First-principles data

Crystal	Case	Method	Remark	Base-10 logarithm of the vapor pressure in Pa at 25 °C	Base-10 logarithm of the vapor pressure in Pa at 100 °C	Base-10 logarithm of the vapor pressure in Pa at 150 °C	Base-10 logarithm of the vapor pressure in Pa at 200 °C	Temperature at which the vapour pressure of the solid reaches 1 Torr [K]
solid Os(C10H22N2)O2 (C10H22N2 has SMILES CC(C)(C)[N-]CC[N-]C(C)(C)C)	molecular crystal, space group Pbcn, 4 formula units per primitive cell	r2SCAN+rVV10//rev-vdW-DF2	the same calculation in rev-vdW-DF2 missed its lab check on differences between like compounds; melting and decomposition are ignored	-4.8	-0.6	1.4	3.0	445